Simulation summary

According to r²SCAN, an In atom (bonded to 5 O and 1 H; to 6 O without the defect; 2.02 Å from the defect) at an O vacancy holding one H (charge +1; as H on metal; the missing O was bonded to 1 In, 1 Ga and 1 Zn; nearest metals Ga at 1.8 Å, In at 2.1 Å, Zn at 2.3 Å, Ga at 3.1 Å and In at 3.7 Å) in amorphous phase of In-Ga-Zn-O with 3:2:1 cation stoichiometry (remark: not checked against measurements; a learned potential made the glass; without the cell's charged background, about 0.2 eV higher per unit of positive charge; with the core hole its sign may differ) has an initial-state In 1s binding energy relative to the average for indium in the defect-free film of 0.84 eV and an initial-state chemical shift of the In 1s XPS binding energy from the same atom's defect-free value of 0.58 eV.
At the rev-vdW-DF2 level, CH3C(CH2)N adsorbed on the Si-terminated CoSi2(111) surface precovered with 16.1 Si atoms/nm² (1.12 nm² cell) shows a Bader charge on the adsorbate (net) of -1.36 e, a Δφ on adsorption of -0.68 eV and a highest harmonic wavenumber of the adsorbate of 3056 cm⁻¹.
At the ωB97M-V//ωB97X-D3(BJ) level, the gas-phase ion-pair formation e⁻ + HfCl3(hmds) → HfCl3⁻ + hmds⁺ (rearranged) + e⁻ (hmds: bis(trimethylsilyl)amido) (remark: not checked against measurements) shows an Eth (thermochemical, 0 K) of 9.29 eV.
According to GGA-PBEsol, orthorhombic IrSi (Pnma, no. 62) (MnP-type structure, axes b < a < c, in tension along [100], other stresses relaxed) (remark: the same calculation in r2SCAN missed its lab check; the crystal gives way abruptly) has an ideal tensile strength (ITS, first local maximum in true stress) of 12.7 GPa.
According to LC-ωPBE-D3(BJ)/SMD//B3LYP-D4, the aqueous cleavage of the Si-O bond of Si(C(CH3)3)(CH3)2-OSiH3 (a cluster model of a silylated oxide or low-k film) by HF2⁻ (3 further explicit waters, etchant at 1 mol/L, direct path with no adduct) (remark: this method missed its lab check) has a ΔG of the reactant complex vs. separated reactants (25 °C) of 28.5 kJ/mol, a Gibbs energy at 25 °C of the activated complex (forming Si···F, breaking Si···O, transfer of H) minus that of the isolated reactants of 107.8 kJ/mol and a relative Gibbs energy of the post-reaction complex (25 °C, separated reactants as zero) of 36.0 kJ/mol.
According to PBEsol on r2SCAN geometries, Cr_Rh at the (111) intrinsic stacking fault in cubic Rh (Fm-3m, no. 225) (remark: not checked against measurements; this method finds another magnetic state) has an E_seg at the site nearest the fault plane, negative for binding of -0.121 eV and a fault segregation energy on the r2SCAN ground-state site near the fault, not the most stable site in this method, negative means binding of -0.090 eV.
At the LAK on r2SCAN geometries level, an O atom (bonded to 3 In and 1 Ga at 1.93 to 2.44 Å) in amorphous indium gallium oxide with an atomic In:Ga ratio of 2:1 (defect-free, quenched sample 6) (remark: such values missed their lab check; a learned potential made the glass) shows a ¹⁷O quadrupolar coupling constant C_Q of 2.12 MHz.
At the ωB97X-D3(BJ) level, an intermediate of the gas-phase ligand exchange Ni(tmeda)Cl2 + AlI3 → Ni(tmeda)ClI + AlClI2 (triplet, with both the old and the new bonds; tmeda: tetramethylethylenediamine) shows an interatomic distance R(Ni-Cl) for the bond cleaved during the reaction of 2.51 angstrom, a Ni–Cl Mayer BO (bond cleaved in the reaction) of 0.34, an interatomic distance R(Al-I) for the bond cleaved during the reaction of 2.53 angstrom, an Al–I Mayer BO (bond cleaved in the reaction) of 0.86, a r(Ni–I) for the bond made in the reaction of 2.75 angstrom and a Ni-I Mayer bond order (bond formed by the reaction) of 0.46.
At the LAK on r2SCAN geometries level, ZnSe (F-43m) at a substitutional In doping level of 6.9×10²⁰ cm⁻³ (Zn-site dopant fraction x = 3.12%) (periodic array of neutral dopants, at the undoped r2SCAN lattice, no spin-orbit coupling) (remark: not checked against measurements; its carriers are neither clearly free nor bound; the conduction band edge is ill-defined) shows an energy change from undoped to doped crystal for the lowest majority-spin sublevel of the conduction band minimum of -0.316 eV, a percentage spectral weight in the lowest-lying majority-spin level of the split conduction band bottom of 66 %, an energy shift upon doping of the second-lowest majority-spin level of the split conduction band minimum of 0.343 eV and a percentage spectral weight of the second-lowest split CBM level, majority-spin channel of 33 %.
At the r²SCAN level, an H atom (neighbours Zn at 1.68 Å (which has 4 O), Zn at 1.73 Å (3 O); nearest O at 2.60 and 2.70 Å) at an O vacancy holding two H (charge 0; as two H on metals; the missing O was bonded to 2 In and 2 Zn; nearest metals In at 2.1 Å, Zn at 2.2 Å, Zn at 2.4 Å, In at 2.8 Å and Zn at 3.0 Å) in amorphous In-Zn oxide (In:Zn = 1:2) (remark: such values missed their lab check, which had only other elements; a learned potential made the glass; includes a lasting rearrangement of the glass) shows a ²H quadrupole coupling C_Q (eQV_zz/h) of -0.039 MHz and an EFG tensor asymmetry of 0.80.
According to ωB97M-V//ωB97X-D3(BJ), the gas-phase ion-pair formation e⁻ + YH(tBu)2 → Y(tBu)2⁺ (rearranged) + H⁻ + e⁻ (remark: not checked against measurements) has an Eth (thermochemical, 0 K) of 7.24 eV.
According to RPBE on r2SCAN geometries, K on Ta's site in Ta2N (P-31m) (remark: not checked against measurements) has a K impurity formation energy, referenced to bulk K and bulk Ta of 5.44 eV.
According to HSE06 on r2SCAN geometries, the O atom (of those within 4 Å) whose 1s level changes most at an O vacancy (charge +2) in amorphous gallium zinc oxide with an atomic Ga:Zn ratio of 5:1 (remark: such values missed their lab check; a learned potential made the glass; some sites include a lasting rearrangement of the glass) has a 5-site mean of the magnitude of C_Q = eQV_zz/h for O-17 bound to 3 Ga and 1 Zn of 3.17 MHz.
At the r²SCAN level, a Ga atom (bonded to 4 O; 3.34 Å from the defect) at an O vacancy with two H 3.5 and 4.1 Å away (charge 0; as two H on metals; the missing O was bonded to 1 In and 2 Ga; the metals nearest to the vacant site are Ga at 2.0 Å, In at 2.0 Å, Ga at 2.3 Å, In at 3.0 Å and In at 3.5 Å) in amorphous indium gallium oxide with an atomic In:Ga ratio of 1:2 (remark: not checked against measurements; a learned potential made the glass; with the core hole its sign may differ) shows an initial-state Ga 1s binding energy relative to the average for gallium in the defect-free film of 0.60 eV and an initial-state chemical shift of the Ga 1s XPS binding energy from the same atom's defect-free value of 0.34 eV.
At the PBEsol on HSE06 geometries level, Cr_i in zincblende Si0.5Ge0.5 (an ordered alloy, charge +1, spin 5/2, about Td symmetry, nucleus: Cr with 4 Si at 2.51 Å and 6 Ge at 2.81 to 2.82 Å, part of the defect and with the most spin) shows a spin density integrated over the atom's Voronoi cell of 3.544 electrons.
According to harmonic transition-state theory on rev-vdW-DF2, SiH3N(CH3)2(ads) → N(CH3)2(ads) + SiH3(ads) on TaSi2(10-12) (Si termination, I precoverage 6.5 nm⁻²) (1.53 nm² cell) (remark: this method missed its lab check on clean surfaces' barriers; the surface itself rearranges; the layer rearranges into a higher form than its reference, and a lower one may exist; the search may have missed a lower arrangement of the layer; may be too fast, as any rise to the separated fragments isn't counted) has a common logarithm of the reaction probability per surface collision from the gas phase at 300 °C, layer blocking not included of -28.4.
According to HISS, an O vacancy with extra H and F, near the a-SiO2/a-InGaZnO4 interface (3.3 Å into the amorphous InGaZnO4 from interface 1) (remark: one site in one model; includes a wider rearrangement of the stack; not checked against measurements) has a binding energy relative to a free H atom and a free F atom (positive if bound), Fermi level at the CBM of amorphous InGaZnO4 of 7.38 eV.
According to rev-vdW-DF2, a substitutional Hf impurity at a lattice site 2.5 Å beneath the (111) surface of Mo (remark: this method missed its lab check on pure metals) has a formation energy of substitutional Hf on the Mo site (referenced to the elemental solids) of -0.06 eV and an E_segr from a like site at 5.2 Å depth to this site (negative if exothermic) of 0.10 eV.
According to transition-state theory on ωB97M-V//r2SCAN+rVV10, the reaction O-Co(C5H5)* + H2O2 → O-Co(OOH)* + CpH (co-reactant's ligand exchange; following O-H* + CoCp2 → O-Co(C5H5)* + CpH; the grafted Co is bonded to one O and one OH of the surface) on α-cristobalite SiO2(101) with 4.9 single Si-OH groups per nm² (1.63 nm² cell) (remark: r2SCAN+rVV10 missed its lab check on barriers; a lower path may exist; a spin crossing wasn't calculated; the products lie above the transition state; the reference surface isn't in its lowest form; the reference surface relaxed to a lower form; the surface rearranged as it relaxed) has a log k (base 10, s⁻¹) referenced to the adsorbed state, T = 300 °C of 8.0 and a log k (base 10, s⁻¹) referenced to the adsorbed state, T = 400 °C of 8.9.
According to r2SCAN+rVV10, lone iron atom on a free-standing one-layer 1T-HfS2 membrane with two S vacancies, one in each face and as near each other as possible (remark: this method missed its lab check) has a saddle-point energy for passing through, measured from the free-atom limit of -2.65 eV, a saddle-point energy for Fe permeation through the sheet, relative to bulk Fe of 2.23 eV and an energy relative to an adatom on the pristine sheet at the transition state for passing through of 0.96 eV.
At the PBEsol on HSE06 geometries level, a Ti_Hf-Ba_Hf pair in monoclinic HfO2 (P21/c, no. 14) (charge -1, spin 1/2, about C1 symmetry, nucleus: Hf with 7 O at 2.04 to 2.20 Å, 2.15 Å from the atom with the most spin) (remark: this charge is never the stable one; the isotropic part lacks core polarization) shows an A_iso(¹⁷⁷Hf) of -9.34 MHz and a dipolar ¹⁷⁷Hf hyperfine coupling constant T (A∥ = a_iso + 2T) of -0.44 MHz.
At the HSE06 on r2SCAN geometries level, I-substituted cubic ZnS (F-43m) ([I] = 8.0×10²⁰ cm⁻³, 3.12% of S sites) (periodic array of neutral dopants, at the undoped r2SCAN lattice, no spin-orbit coupling) (remark: not checked against measurements) shows a doped-to-undoped band velocity ratio at the Fermi surface, corrected for supercell band folding of 1.03, a Bloch spectral weight of the unfolded band at the Fermi level EF of 84 %, an I contribution to the band at the Fermi level of 0.5 % and a pre-doping band weight on the replaced atom at EF of 1.8 %.
According to r²SCAN, an O atom (bonded to 2 Ga and 1 Zn; 3.04 Å from the defect) at an O vacancy (charge 0; the missing O was bonded to 1 Ga and 2 Zn; nearest metals Ga at 1.5 Å, Zn at 1.6 Å, Zn at 1.8 Å, Zn at 2.9 Å and Zn at 3.8 Å) in amorphous gallium zinc oxide with an atomic Ga:Zn ratio of 1:1 (remark: such values missed their lab check; a learned potential made the glass) has a ¹⁷O quadrupolar coupling constant C_Q of 4.93 MHz and an EFG tensor asymmetry of 0.64.
At the ωB97M-V/SMD//B3LYP-D4 with no outer waters level, Zr(C6H5O7)(OH)2(H2O)2⁻ (aq) (capped octahedral, singlet, ligand bound by 1 alcohol O and 2 carboxyl O, protonated at carboxyl O; ligand, in any protonation state: citrate) shows a largest Zr–O(water) Wiberg bond index of 0.31.
According to GGA-PBEsol, diffusion of the interstitial N along the coincidence interface of RuAl(110) with Ta-terminated WC-type TaN(0001) (matched at 6:10 surface cells, rotated by 24.7°, TaN strained by 1.6% and -0.5%) (remark: the same calculation in r2SCAN missed its lab check; an idealized interface) has a point-defect segregation energy from bulk RuAl (negative if exothermic) of -1.63 eV.
At the r2SCAN-D4/SMD//B3LYP-D4 level, acid hydrolysis of the In–N bond in the InN cluster model In(OH)F(H2O)-NHIn(OH)2(H2O) by aqueous H3O⁺ (3 further explicit waters, etchant at 1 mol/L, hydrolysis) (remark: this method missed its lab check; the metal has fewer neighbors than in many solids, so may react far more easily than its film; the metal may hold too few waters; ωB97M-V's barriers on metals are below measured ones; forms with a further bridge, which can be much lower, were left out) shows a per-bond log10 TST rate (rate in s⁻¹) for 1 M etchant at T = 25 °C of -0.1.
At the r2SCAN+rVV10 level, a surface O atom (bonded to Si, and to Ta of the adsorbate; accepting an H bond from N; level with the adsorbate-free surface's top heavy atom) beside intact adsorbed TaCl5 on (0001) face of beta-Si3N4 bearing 6.0 OH and 6.0 NH species per square nanometre (coverage 0.67 per nm²) (remark: the surface is metastable, as it has a lower form; a bond of the surface opens) shows a d_O-Si of 1.63 angstrom, an O–Ta(ads) bond length of 2.00 angstrom and a hydrogen-bond distance to the H of the donor N–H group of 1.79 angstrom.
At the r2SCAN+rVV10 level, the etch step Cl2(g) → 2 Cl (near the surface, with no covalent bond to it), with none of the surface's bonds parted (the first reaction of Cl2 near the C-C dimer bond of (*C)2(*CH)CH) on diamond(100)-(2×1), with one H on each dimer atom (1.01 nm² cell) shows a zero-point correction to the adsorption energy before reaction of 0.01 eV.
At the r2SCAN+rVV10 level, initially bare α-Al2O3(0001), after replacing 7.3 O per nm² by S (1.37 nm² cell) (remark: a rebuilt layer, which a real surface needn't reach) shows a number of back bonds broken in the simulation cell of 9.
According to HSE, Sb_Y in cubic Y2O3 (Ia-3, no. 206) (on the Y site with 6 O neighbours at a mean 2.28 Å, net spin 0 μB at charge 0 and 1 μB at charge -1, in a metastable form at charge -1) (remark: one charge is never the lowest (negative U); the host also self-traps holes; such values missed their lab check) has an emission FWHM at 0 K for hole capture in charge state -1 of 0.48 eV.
According to PBE0-D3(BJ)//ωB97X-D3(BJ), gas-phase Ir(hfac)(CO)2 + HCOOH ⟶ Ir(HCOO)(CO)2 + Hhfac (Hhfac: hexafluoroacetylacetone (enol), hfac: hexafluoroacetylacetonate) (remark: the same calculation in ωB97M-V missed its lab check on transition metals' reaction enthalpies) has an enthalpy change of the reaction at 298 K of 54.1 kJ/mol.
At the r²SCAN level, an O atom (bonded to 3 In and 1 Zn; 3.16 Å from the defect) at an O vacancy holding one H (charge +1; as H on metal; the missing O was bonded to 2 In and 1 Zn; nearest metals In at 2.0 Å, Zn at 2.1 Å, In at 2.1 Å, Zn at 2.9 Å and Ga at 3.6 Å) in amorphous phase of In-Ga-Zn-O with 2:1:2 cation stoichiometry (remark: not checked against measurements; a learned potential made the glass; without the cell's charged background, about 0.2 eV higher per unit of positive charge; with the core hole its sign may differ) shows an initial-state O 1s binding energy relative to the average for oxygen in the defect-free film of 0.07 eV and an initial-state chemical shift of the O 1s XPS binding energy from the same atom's defect-free value of 0.17 eV.